{"formula": "trigonal RbInZrF6", "sg": "P-31c", "xc": "r²SCAN shifted to the HSE06 gap", "refractive index at long wavelengths": 1.67, "electronic permittivity": 2.79, "refractive index at 589 nm": 1.73, "birefringence at long wavelengths": 0.139, "birefringence at 589 nm": 0.233, "Abbe number": 12}
{"formula": "Be2GeSiP4", "sg": "I-4", "xc": "r²SCAN shifted to the HSE06 gap", "refractive index at long wavelengths": 2.98, "electronic permittivity": 8.88, "refractive index at 589 nm": 3.24, "birefringence at long wavelengths": 0.012, "birefringence at 589 nm": 0.014, "onset of direct absorption at 1 per μm [eV]": 2.58}